Computed values

DFT (LDA) gives Si₂GeO₆ in C2, #5 (remark: doubtful: it includes the strain energy of another functional's geometry) an E_mix (ref. SiO₂ and GeO₂, both P3221) of 10.86 meV per atom.